First-principles data

InAlS2 [P3m1], gap: HSE06, wavelength: 589, thickness: 500 by r²SCAN with spin-orbit coupling, by independent particles and with the shift to HSE06's gap, where absorption reaches 1 per μm (remark: by direct transitions alone, 0.34 eV above the indirect gap) → absorption onset (α = 1 μm⁻¹) with SOC 1.71 eV
KCaSiO3(OH) [P21], gap: HSE06, wavelength: 589, thickness: 500 by r²SCAN with spin-orbit coupling, by independent particles and with the shift to HSE06's gap, where absorption reaches 1 per μm (remark: 0.88 eV above the gap) → absorption onset (α = 1 μm⁻¹) with SOC 7.00 eV